First-principles data

tetragonal CoAsO4 (I41md, tetragonal); r2SCANh; calculated least direct gap 2.76 eV; density 6.22 g/cm³; energy above competing phases 2 meV/atom
monoclinic Y2ZrGeSe6 (P21/c, monoclinic); HSE06+D3; calculated least direct gap 1.47 eV; density 5.92 g/cm³
CuTaF8 (C2221); r2SCAN+rVV10; calculated least direct gap 1.82 eV
tetragonal CuFeO2 (P41212, tetragonal); HSE06; calculated least direct gap 3.01 eV; density 4.58 g/cm³; energy above competing phases 84 meV/atom [experiment: CuFeO2 (delafossite, R-3m): density = 5.41 g/cm³]